Within DFT (LDA), Pb₂TeS (P4/mmm) (remark: doubtful: the cell and its end members may not have kept one structure) is found to have a ΔE_mix vs. Fm-3m PbS and Fm-3m PbTe of 91.56 meV per atom.